Calculated properties

compound & space group & system & theory & remark & result \\
\hline
gallium phosphide (GaP) & - & Re-for-Ga substitution, μ_tot(q = 0) = 0 μB, μ_tot(q = -1) = 1 μB & r²SCAN + one-dimensional multiphonon theory with HSE06 coupling & from an extrapolated curve; such values missed their lab check badly, and real capture can be far faster & direct multiphonon electron capture cross-section at 300 K, charge state 0 2.8e-15 cm² \\
beta-Ga2O3 & C2/m & K on Ga's site, on the Ga site with 6 O neighbours at a mean 2.00 Å, net spin 1 μB at charge +1 and 0 μB at charge 0 & HISS + one-dimensional multiphonon theory with HSE06 coupling & the same atoms are lower as another defect; the host also self-traps holes; from an extrapolated curve; such values missed their lab check badly, and real capture can be far faster & direct non-radiative multiphonon capture cross-section for holes at 300 K, defect initially in charge state 0 1.2e-15 cm² \\